Calculated properties

When the (001) TiGeSi₂O₈ surface in P4̄m2 (against: Si) is calculated with band alignment (HSE06, as a correction to r²SCAN+rVV10), the HSE06 conduction band offset relative to silicon is 0.45 eV, the VBO relative to Si (HSE06, positive for a VBM below that of Si) is 3.93 eV and the lower of the electron and hole barrier heights from silicon calculated with HSE06 is 0.45 eV. We ran band alignment (HSE06, as a correction to r²SCAN+rVV10) on the (110) cadmium chloride surface in Pnnm (against: Si) and found that its HSE06 conduction band offset relative to silicon is -0.51 eV, its VBO relative to Si (HSE06, positive for a VBM below that of Si) is 3.47 eV and its lower of the electron and hole barrier heights from silicon calculated with HSE06 is -0.51 eV.